Computed values

According to B2GP-PLYP-D3(BJ)//ωB97X-D3(BJ), the gas-phase reaction e + SnF(OH) → Sn(OH) + F⁺ + 2e (remark: not checked against measurements) has a thermochemical threshold energy at 0 K of 22.67 eV.
At the LAK on r2SCAN geometries level, an In atom (bonded to 5 O and 1 H; to 5 O without the defect; 2.35 Å from the defect) at an O vacancy holding two H (charge +2; as one H on metal and a hydroxyl; the missing O was bonded to 4 In; nearest metals In at 1.9 Å, In at 2.2 Å, In at 2.3 Å, In at 2.3 Å and Zn at 3.5 Å) in amorphous indium zinc oxide with an atomic In:Zn ratio of 1:1 (remark: such values missed their lab check, which had only other elements; a learned potential made the glass) shows a quadrupole coupling C_Q of ¹¹⁵In of 161 MHz.
According to r2SCAN+rVV10 with HSE06 band edges, the point defect Cl_Se in alpha-GeSe (chemical potentials referenced to the elemental phases) (remark: not checked against measurements) has a formation energy with Fermi level in mid gap of -0.15 eV and a most stable charge with Fermi level in mid gap of 1 e.
At the DFT-PBEsol level, C in Fd-3m, cubic (pulled along [100] under a steady isostatic pressure of 8 GPa, otherwise free to deform, stress and strain zeroed after pressurization) shows a true tensile stress (at 45% tensile strain) of 223.6 GPa.
At the transition-state theory on rev-vdW-DF2//r2SCAN+rVV10 level, the reaction [C3H7O]* + HfCl4 → Cl* + [C3H7O]HfCl3* at a full inhibitor layer of isopropanol (bound by iPrOH → C3H7O* + ½ H2; 3.8 per nm²), less one molecule per cell, on clean Ru(0001) (supercell area 1.57 nm², p_gas = 10 Pa) (remark: not checked against measurements; a higher saddle may lie on the way; an unconfirmed saddle; the product can fall back, so it assumes a further step that takes 1 s; the separated products may be too high; with estimated vibrations) shows a log10 of the net rate per site in s⁻¹, ignoring competing reactions (150 °C) of -2.3, a log10 of the net rate per site in s⁻¹, ignoring competing reactions (250 °C) of -1.9 and a log10 of the net rate per site in s⁻¹, ignoring competing reactions (350 °C) of -1.6.
According to B2GP-PLYP-D3(BJ)//ωB97X-D3(BJ), gaseous ZrF4(OH2) (name: aquatetrafluorozirconium) (remark: not checked against measurements) has a vertical ionization energy of 14.20 eV, a vertical electron affinity of 0.10 eV, an adiabatic electron affinity (the anion is in loosely held pieces) of 0.31 eV and an anion vertical detachment energy (the anion is in loosely held pieces) of 2.34 eV.
According to ωB97X-D3(BJ), the gas-phase reaction MoO2Br2 + cyclo[OSiH2OSiH2OSiH2] → MoO2(OSiH2OSiH2OSiH2Br)Br (second reactant: a molecular model of a siloxane ring of three Si; surface modeled: silica) has an activation entropy at 298 K and 1 bar (from separated reactants, singlet path) of -180.7 J/(mol K) and a zero-point contribution to the activation enthalpy (from separated reactants, singlet path) of 2.6 kJ/mol.
According to TASK, O interstitial near the amorphous SiO2/amorphous InGaZnO4 interface (0.4 Å into the amorphous InGaZnO4 from interface 2, bonded to 1 O + 1 Si at charge +1, bonded to 1 Si + 1 Zn at charge -2) (remark: one site in one model; the defect moves or rebonds away from this site; not converged with the cell's size; the same calculation in HSE06 missed its lab check) has an effective correlation energy U (charge -1) of -0.16 eV.